Computed values

r2SCAN meta-GGA gives SrTiF6 (R-3) (remark: doubtful) a hole conductivity effective mass (directional harmonic mean) of 6.479 m₀.
r2SCAN meta-GGA gives Ga$_3$AlNAs$_3$ (No. 156) a volume per atom of 19.8 Å³ per atom.